Calculated properties

Within r²SCAN, ScCuSn [P63mc] is found to have a Sc-3d N(E_F) per eV per Sc atom of 0.29, a Cu-3d N(E_F) per eV per Cu atom of 0.038, a Sn-5s N(E_F) per eV per Sn atom of 0.003 and a Sn-5p N(E_F) per eV per Sn atom of 0.066.